DFT results

| Crystal | Space group | Case | Functional | Remark | Bulk modulus B0 [GPa] | expt. |
|---|---|---|---|---|---|---|
| Fe2Pt7 | Fmmm, no. 69 | - | r²SCAN | - | 245 | - |
| Co2La6Mn | P-31m, no. 162 | - | GGA-PBEsol | - | 27 | - |
| In2SSnTe2 | P3m1, no. 156 | - | GGA-PBEsol | - | 46 | - |
| AlCoGa | P4_2/mmc, no. 131 | - | BEEF-vdW | - | 117 | - |
| FeInNbRu | F-43m, no. 216 | - | AM05 | - | 223 | - |
| HfSb4Sr2Zr | P2/m, no. 10 | - | PET-MAD-S 1.6 (machine-learned potential) | - | 53 | - |
| CoNiPd2 | I4/mmm, no. 139 | - | LDA | - | 235 | - |
| GaMn2Ta | P4/mmm, no. 123 | - | PET-OMat-S (machine-learned potential) | - | 179 | - |
| Hf2ZnAl | Amm2 | - | MACE-MPA-0 (machine-learned potential) | - | 113 | - |
| Ca2O6SZn | R-3, no. 148 | - | GGA-PBEsol | - | 160 | - |
| Mn3SiTe4 | I-42m, no. 121 | - | PET-OMat-S (machine-learned potential) | not the ground state | 32 | - |
| Na2ZrF6 | P-31m | - | GGA-PBEsol | - | 44 | - |
| LuRhH6 | R-3m | - | r²SCAN | - | 86 | - |
| Au2MgSc3 | P4/mmm, no. 123 | - | PET-OMat-S (machine-learned potential) | - | 69 | - |
| Ga2AlP2As | I4/mmm | on the lattice of In2AlP2As | GGA-PBEsol | - | 46 | - |
| TiMo | Fd-3m | - | PET-OMat-S (machine-learned potential) | - | 165 | - |
| C4H6N6S3 | C2/c, no. 15 | - | rVV10 | - | 17 | - |
| CrIr2Ru | P4/mmm, no. 123 | using the NbRuIr2 cell parameters | MACE-MPA-0 (machine-learned potential) | - | 191 | - |
| ordered Ga0.875Al0.125Se | P3m1, no. 156 | - | rVV10 | - | 31 | - |
| titanium(IV) oxide | Fd-3m, no. 227 | - | GGA-PBEsol | - | 96 | TiO2 (rutile, P42/mnm): bulk modulus = 215.5 GPa (adiabatic, ultrasonic) |
| Zn5CdGeO8 | Immm | - | MACE-MPA-0 (machine-learned potential) | - | 141 | - |
| Ta6Ti2Zr | C2/m, no. 12 | - | GGA-PBEsol | - | 167 | - |
| Al2FeMn3V2 | Fmmm, no. 69 | - | GGA-PBEsol | doubtful | 210 | - |
| ThSi2-type YSi2 | I41/amd | - | r²SCAN | - | 92 | - |